DFT results

crystal & case & functional & remark & defect level (+1/-1) measured from the valence band edge of monoclinic HfO$_2$ [eV] & (+1/-1) charge transition level below the CBM of monoclinic HfO$_2$ [eV] & E$_t$ − E$_v$ (+1/-1), a-SiO$_2$ [eV] & trap level (+1/-1) below E$_C$ of a-SiO$_2$ [eV] \\
\hline
H interstitial near the m-HfO$_2$(001)/a-SiO$_2$ interface & 2.3 Å beyond interface 2 into m-HfO$_2$, bonded neighbors 1 O at defect charge +1 and 2 Hf at defect charge -1 & HSE06 & one site in one model; its depth differs with its charge; this method missed its lab check & 4.34 & 1.35 & 4.94 & 2.53 \\